Calculated properties

- clean C54 TiSi2(001) versus amorphous SiO2 with 4.1 OH groups per nm², initial uptake of tricarbonyl(trimethylenemethane)ruthenium after the inhibitor 3-hexyne (100 Pa; a full layer wherever it stays), at 10 Pa precursor: transition-state theory on r²SCAN+rVV10 (no better than guessing on published processes) (remark: this method missed its lab check on sticking probabilities; first steps on ideal surfaces, not a film's selectivity; one patch of a glass that a learned potential made; the limits are for a further step that takes 1 s or no time; the reference surface relaxed to a lower form; the slab has a lower form; this approach missed its lab check on selectivity; uptake on TiSi2(001) is rough) lower bound on log10 of the TiSi2(001):SiO2 uptake-rate ratio at 150 °C -14.4, lower bound on log10 of the TiSi2(001):SiO2 uptake-rate ratio at 250 °C -14.3, lower bound on log10 of the TiSi2(001):SiO2 uptake-rate ratio at 350 °C -14.2, upper limit of log10 of the uptake rate on TiSi2(001) over that on SiO2 at 150 °C -11.4, upper limit of log10 of the uptake rate on TiSi2(001) over that on SiO2 at 250 °C -7.8, upper limit of log10 of the uptake rate on TiSi2(001) over that on SiO2 at 350 °C -4.6